perovskite (SrTiO3)_8 cell with 1 O missing and In occupying 2 of the Ti positions, lowest arrangement found, stress-free, space group P1, pseudocubic axes a ≤ b ≤ c | PBEsol on r²SCAN+rVV10 geometries (remark: not checked against measurements) | mean Born effective charge Z*_aa of Ti 6.44 e | mean titanium dynamical effective charge along the b axis 5.91 e | average Born effective charge of Ti along the c axis 5.94 e | mean Born effective charge Z*_aa of O -2.87 e | mean oxygen dynamical effective charge along the b axis -2.73 e | average Born effective charge of O along the c axis -2.80 e
rutile TiO2 with 1 Ti replaced by Al and 1 by Ta in a supercell of 16 formula units, lowest arrangement found, stress-free, space group Fmmm, the ideal rutile cell's axes a ≤ b | PBEsol on r²SCAN+rVV10 geometries (remark: not checked against measurements) | mean Born effective charge Z*_aa of Ti 6.15 e | mean titanium dynamical effective charge along the b axis 6.15 e | average Born effective charge of Ti along the c axis 7.44 e | mean Born effective charge Z*_aa of Ta 6.87 e | mean tantalum dynamical effective charge along the b axis 6.87 e | average Born effective charge of Ta along the c axis 8.93 e
Sn-substituted rutile TiO2 (1 Sn_Ti per 8-f.u. cell), (101) film clamped to the lattice of IrO2, space group P-1, the ideal rutile cell's axes | PBEsol on r²SCAN+rVV10 geometries (remark: not checked against measurements; for one orientation of the dopants) | mean Born effective charge Z*_aa of Ti 6.39 e | mean titanium dynamical effective charge along the b axis 6.08 e | average Born effective charge of Ti along the c axis 7.39 e | mean Born effective charge Z*_aa of Sn 4.82 e | mean tin dynamical effective charge along the b axis 4.69 e | average Born effective charge of Sn along the c axis 5.24 e
rutile TiO2 with 2 Ti replaced by Ga and 1 by Mo in a supercell of 8 formula units, lowest arrangement found, stress-free, space group Imm2, the ideal rutile cell's axes a ≤ b | PBEsol on r²SCAN+rVV10 geometries (remark: not checked against measurements) | mean Born effective charge Z*_aa of Ti 5.56 e | mean titanium dynamical effective charge along the b axis 5.56 e | average Born effective charge of Ti along the c axis 6.59 e | mean Born effective charge Z*_aa of Mo 6.73 e | mean molybdenum dynamical effective charge along the b axis 6.73 e | average Born effective charge of Mo along the c axis 8.11 e
TiO2 (anatase, 8 f.u. cell, 5 Hf in place of Ti), one quasi-random cell, stress-free, space group P2, the ideal anatase cell's axes a ≤ b | PBEsol on r²SCAN+rVV10 geometries (remark: not checked against measurements) | mean Born effective charge Z*_aa of Ti 5.77 e | mean titanium dynamical effective charge along the b axis 5.77 e | average Born effective charge of Ti along the c axis 5.12 e | mean Born effective charge Z*_aa of Hf 5.66 e | mean hafnium dynamical effective charge along the b axis 5.66 e | average Born effective charge of Hf along the c axis 5.18 e
a (110) superlattice of rutile TiO2 and SnO2, 1 and 3 cation planes in turn, stress-free, space group Pm, the ideal rutile cell's axes a ≤ b | PBEsol on r²SCAN+rVV10 geometries (remark: not checked against measurements) | mean Born effective charge Z*_aa of Ti 4.67 e | mean titanium dynamical effective charge along the b axis 4.67 e | average Born effective charge of Ti along the c axis 6.85 e | mean Born effective charge Z*_aa of Sn 4.34 e | mean tin dynamical effective charge along the b axis 4.34 e | average Born effective charge of Sn along the c axis 4.47 e
a (101) superlattice of rutile TiO2 and GeO2, 2 and 1 cation planes in turn, stress-free, space group P21/c, the ideal rutile cell's axes | PBEsol on r²SCAN+rVV10 geometries (remark: not checked against measurements) | mean Born effective charge Z*_aa of Ti 5.52 e | mean titanium dynamical effective charge along the b axis 5.81 e | average Born effective charge of Ti along the c axis 6.48 e | mean Born effective charge Z*_aa of Ge 4.54 e | mean germanium dynamical effective charge along the b axis 4.50 e | average Born effective charge of Ge along the c axis 5.60 e
Sn-substituted rutile TiO2 (4 Sn_Ti per 8-f.u. cell), one quasi-random cell, stress-free, space group Cm, the ideal rutile cell's axes a ≤ b | PBEsol on r²SCAN+rVV10 geometries (remark: not checked against measurements) | mean Born effective charge Z*_aa of Ti 5.57 e | mean titanium dynamical effective charge along the b axis 5.57 e | average Born effective charge of Ti along the c axis 6.94 e | mean Born effective charge Z*_aa of Sn 4.54 e | mean tin dynamical effective charge along the b axis 4.54 e | average Born effective charge of Sn along the c axis 4.88 e